Within LDA, Cs2KInBr2Cl2 (space group P2/m) is found to have an average volume per atom of 35.5 Å3/atom.
Within HSE06, monoclinic Fr<sub>6</sub>H<sub>2</sub>BrCl<sub>3</sub> (space group Cm) (+3% biaxial strain parallel to (100)) is found to have an average volume per atom of 45.1 Å3/atom.